[r²SCAN] TiMn2Ga3 (Cmmm), (100) surface, 5.7 Å film (remark: doubtful): calculated band gap = 0.00 eV
[HSE] NbTi3O8 (C2/m), neutral O vacancy (site 2 of 3), 36-atom cell: density of states within about 0.4 eV of the Fermi level = 0.352 states/eV per atom